Computed values

Q: What does r2SCAN+rVV10 give for Ti2CCl2 (P-3m1)?
A: The bulk modulus B0 is 65 GPa.

Task: estimate the r2SCAN meta-GGA result for hexagonal HfPtBe (P63/mmc).
Answer: atomic volume 15.3 A^3/atom